DFT results

Compound, Symmetry, Functional, ρ_calc [g/cm3], E_compound − E_competing phases [meV/atom], Cohesive energy Ec [eV atom⁻¹]
AgMg2ZnGaTe5, C2221, r²SCAN+rVV10, 4.98, 16, 3.03